Calculated properties

CoNiGeSi in Pm, monoclinic, +2% biaxial strain in the (001) plane, other dimensions held by LDA => mean distance to the nearest neighbour 2.288 Å, shortest distance from Ni to its first shell of neighbours 2.256 Å, longest distance from Ni to its first shell of neighbours 2.836 Å
GeBi<sub>2</sub>Sb<sub>2</sub>Te<sub>7</sub> in P3m1, trigonal by LDA (remark: doubtful: it includes the strain energy of another functional's geometry) => formation energy -0.16 eV/atom